Calculated properties

α-cristobalite SiO₂ (101) with a trimethylsiloxy grafting density of 2.4 nm⁻² and a surface OH density of 2.4 nm⁻², surface Si atom (bonded to 4 O; 4.3 Å below the surface's top heavy atom; one of 4 alike); r2SCAN+rVV10 (remark: one of several forms of this termination); minimum Si–O bond length 1.61 angstrom; largest bond length d(Si–O) 1.62 angstrom